- Co2InTi [#225], at the lattice parameters of HfCo2In: PBEsol+SOC average DOS within approximately ±0.2 eV of the Fermi level 0.491 states/eV per atom, largest on-site spin moment 0.734 μB, magnitude of the largest atomic orbital magnetic moment 0.031 μB
- CaCu4Zn2 [#139]: DFT (r2SCAN) average DOS within approximately ±0.2 eV of the Fermi level 0.335 states/eV per atom
- LuCoZn [Imma]: hybrid DFT (HSE06) average DOS within approximately ±0.2 eV of the Fermi level 0.368 states/eV per atom, G_H 31.39 GPa, isotropic Young's modulus in the Voigt–Reuss–Hill (VRH) scheme 85.70 GPa, polycrystalline Poisson's ratio ν (Hill average) 0.365, aggregate compressional wave velocity V_P 3.779 km s⁻¹, transverse wave speed c_T in a polycrystalline solid 1.741 km s⁻¹
- NiSbSe [#31]: r2SCAN-L average DOS within approximately ±0.2 eV of the Fermi level 0.589 states/eV per atom
- Cu3AsS4 [P-43m], +3% biaxial strain in the (111) plane, other dimensions held: DFT (PBEsol) average DOS within approximately ±0.2 eV of the Fermi level 0.415 states/eV per atom, elastic strain energy 18.02 meV atom⁻¹, average in-plane normal stress (+ tensile, − compressive) 5.031 GPa
- hexagonal tungsten monocarbide [#187], +3% equibiaxial strain in (11-20): OFR2 average DOS within approximately ±0.2 eV of the Fermi level 0.138 states/eV per atom, elastic strain energy 48.64 meV atom⁻¹, average in-plane normal stress (+ tensile, − compressive) 24.55 GPa
- SrPdSb [P-6m2], +3% uniaxial strain along [1-100]: LAK average DOS within approximately ±0.2 eV of the Fermi level 0.521 states/eV per atom, average v_F 5.861 10⁵ m/s, elastic strain energy 6.592 meV atom⁻¹, uniaxial stress σ (positive in tension) 2.419 GPa
- Cu2In [#15], under biaxial strain of +2.4% in the (010) plane, other dimensions fixed: hybrid DFT (HSE06) average DOS within approximately ±0.2 eV of the Fermi level 0.256 states/eV per atom, elastic strain energy 10.46 meV atom⁻¹, average in-plane normal stress (+ tensile, − compressive) 4.300 GPa
- AgCoSc2 [#123]: hybrid DFT (HSE06) average DOS within approximately ±0.2 eV of the Fermi level 0.467 states/eV per atom, spin polarisation near the Fermi level 20.20 %, largest on-site spin moment 1.774 μB
- PbGe2Si7 [R3m]: AM05 average DOS within approximately ±0.2 eV of the Fermi level 0.112 states/eV per atom
- Cu2Sr [#191], at the lattice parameters of SrZn2: hybrid DFT (HSE06) average DOS within approximately ±0.2 eV of the Fermi level 0.328 states/eV per atom, average v_F 8.182 10⁵ m/s
- Al3Ru2 [#139], +3.38% shear deformation between [100] and [001]: LDA (VWN) average DOS within approximately ±0.2 eV of the Fermi level 0.284 states/eV per atom
- Ag2PdZr [#139]: MS2 average DOS within approximately ±0.2 eV of the Fermi level 0.663 states/eV per atom, average v_F 3.190 10⁵ m/s
- HfNiP [#187], under biaxial strain of +2.4% in the (0001) plane, other dimensions fixed: r2SCAN-L average DOS within approximately ±0.2 eV of the Fermi level 0.571 states/eV per atom, average v_F 4.001 10⁵ m/s, elastic strain energy 23.80 meV atom⁻¹, average in-plane normal stress (+ tensile, − compressive) 10.80 GPa
- VRu2Ga [Fm-3m]: r2SCAN+SOC average DOS within approximately ±0.2 eV of the Fermi level 0.139 states/eV per atom
- As4Ca3Cd2 [#12]: DFT (r2SCAN) average DOS within approximately ±0.2 eV of the Fermi level 0.085 states/eV per atom
- CuInSn2 [#123], at the lattice parameters of Ag2CuIn: vdW-DF-cx average DOS within approximately ±0.2 eV of the Fermi level 0.359 states/eV per atom
- AgAuInY [#216]: rSCAN average DOS within approximately ±0.2 eV of the Fermi level 0.349 states/eV per atom
- GeRuZn2 [#194]: LDA+SOC average DOS within approximately ±0.2 eV of the Fermi level 0.487 states/eV per atom
- tungsten digermanide [#139]: DFT (PBEsol) average DOS within approximately ±0.2 eV of the Fermi level 0.281 states/eV per atom, average v_F 4.633 10⁵ m/s
- AgIrSn4 [#123]: HSEsol+SOC average DOS within approximately ±0.2 eV of the Fermi level 0.399 states/eV per atom
- Pd3W [#139], at the lattice parameters of NbPd3: OFR2 average DOS within approximately ±0.2 eV of the Fermi level 0.682 states/eV per atom, average v_F 3.825 10⁵ m/s
- ScZrRh2 [Fm-3m]: DFT (PBEsol) average DOS within approximately ±0.2 eV of the Fermi level 0.779 states/eV per atom, average v_F 4.257 10⁵ m/s, Drude plasma energy ħω_p averaged over directions 5.530 eV, ρ_0λ averaged over transport directions 8.434 10⁻¹⁶ Ω m²
- VSiC2 [R3m]: r2SCAN+SOC average DOS within approximately ±0.2 eV of the Fermi level 0.488 states/eV per atom, average v_F 2.661 10⁵ m/s